r²SCAN predicts that O7 Sc3 Ta1 (Amm2) has an E_f of -3.5 eV/atom.
r2SCAN+rVV10 predicts that Ag5Ga (C2/m) has a G of 23 GPa and an elastic modulus (E) of 63 GPa.